Computed values

Crystal	System	Functional	Remark	Result
the reaction PH* → H* + P* on Si-terminated PtSi(011) (axes b < a < c)	-	RPBE//rev-vdW-DF2	not checked against measurements	reaction energy (each species adsorbed separately) -0.23 eV
clean Rh(111)	reaction Br* + H* → HBr (ligand's removal by adsorbed hydrogen; following HBr → Br* + H*), 0.99 nm² surface cell	RPBE//r2SCAN+rVV10	not checked against measurements; its electronic state is in doubt; r2SCAN+rVV10's magnetism here may be an artefact; the products lie above the transition state; the saddle covers only part of the step	activation barrier 0.11 eV; overall barrier (largest rise from any state to a later one, desorption included) 1.46 eV